At the DFT-r2SCAN level, the (0001) surface plane of Mg₂AgB₃ (P3̄m1) shows a surface energy γ of 0.91 J m-2. According to r²SCAN+rVV10, the (112) surface plane of Sc₂Al₅Si (P4/mmm) has a surface energy γ of 1.23 J m-2. According to DFT-r2SCAN, the (101̄7) surface plane of KLiLu₂O₄ (R3m) has a surface energy γ of 0.81 J m-2. According to DFT-r2SCAN, the (001) surface plane of YNiAlSi (Cmcm) (no spin) has a surface energy γ of 1.53 J m-2. At the DFT-r2SCAN level, the (110) surface of CaAuSi3 (I4mm) shows a surface energy γ of 0.81 J m-2. At the r²SCAN+rVV10 level, the (0001) surface plane of HfI₂ (P6₃/mmc) shows a surface energy γ of 0.16 J m-2. At the DFT-r2SCAN level, the (101̄7) surface plane of TiSi₂C₃ (R3m) (remark: may be polar) shows a surface energy γ of 2.52 J m-2. At the r²SCAN+rVV10 level, the (11-2) surface of Cs2ZnSnTe4 (C2/c) shows a surface energy γ of 0.23 J m-2. According to r²SCAN+rVV10, the (001) surface plane of Tl₄PdI₆ (P4/mnc) has a surface energy γ of 0.26 J m-2. At the r²SCAN+rVV10 level, the (121) surface plane of antiperovskite Sr₃GeO (Pnma) shows a surface energy γ of 0.80 J m-2. At the DFT-r2SCAN level, the (010) surface of LaMg3Sb5Se6S6 (Cm) shows a surface energy γ of 0.47 J m-2. According to DFT-r2SCAN, the (121) surface plane of Na₂BiInSe₄ (P2/c) has a surface energy γ of 0.24 J m-2. At the DFT-r2SCAN level, the (131) surface of SmNiB4 (Cmmm) (no spin) shows a surface energy γ of 1.72 J m-2. At the DFT-r2SCAN level, the (110) surface of Pb4Sn2SbAsO13 (C2) (remark: perhaps lowered by a distortion) shows a surface energy γ of 0.77 J m-2. At the DFT-PBEsol level, the (130) surface of TiV11Ga3Si (Cm) shows a surface energy γ of 2.52 J m-2. At the r²SCAN+rVV10 level, the (110) surface plane of HgBeSe₂ (I4̄2d) shows a surface energy γ of 0.47 J m-2. According to DFT-PBEsol, the (301) surface of Zr2N (P42/mnm) has a surface energy γ of 2.32 J m-2. At the DFT-r2SCAN level, the (101̄) surface plane of Ba₃Al₆Si₂O₁₆ (P1) (remark: may be polar) shows a surface energy γ of 1.32 J m-2. According to DFT-r2SCAN, the (100) surface of Pr2Si2O7 (P21/c) has a surface energy γ of 0.92 J m-2. At the DFT-r2SCAN level, the (331) surface plane of La₃CuAs₂Te₂ (Fdd2) shows a surface energy γ of 0.72 J m-2. At the DFT-r2SCAN level, the (110) surface of Bi12GeO20 (I23) (remark: perhaps lowered by a distortion) shows a surface energy γ of 0.81 J m-2. According to DFT-r2SCAN, the (100) surface plane of cesium stannate (Cmcm) has a surface energy γ of 0.33 J m-2. At the r²SCAN+U level, the (110) surface plane of NaMnInF₆ (P4₂nm) shows a surface energy γ of 0.51 J m-2. At the r²SCAN+rVV10 level, the (110) surface of (BF3)(PF3) (P1) shows a surface energy γ of 0.08 J m-2. According to r²SCAN+U, the (010) surface of CsFeF6 (Cmmm) has a surface energy γ of 0.09 J m-2. According to DFT-r2SCAN, the (001) surface of Tm3O4F (C2/m) has a surface energy γ of 0.42 J m-2. At the r²SCAN+rVV10 level, the (100) surface plane of sulvanite-type copper tantalum telluride shows a surface energy γ of 0.55 J m-2. According to DFT-r2SCAN, the (010) surface plane of Ge₃SiO₈ (Cmmm) has a surface energy γ of 1.18 J m-2. At the r²SCAN+rVV10 level, the (10-10) surface of Re2C (P63/mmc) shows a surface energy γ of 3.16 J m-2. According to r²SCAN+rVV10, the (21̄1̄3) surface plane of TlNbI₆ (R3) has a surface energy γ of 0.18 J m-2. At the DFT-r2SCAN level, the (011̄2) surface plane of Ta₆Zn₇ (R3̄m) shows a surface energy γ of 2.39 J m-2. At the DFT-PBEsol level, the (211) surface plane of PaAu₂Sn (Fm3̄m) shows a surface energy γ of 1.18 J m-2.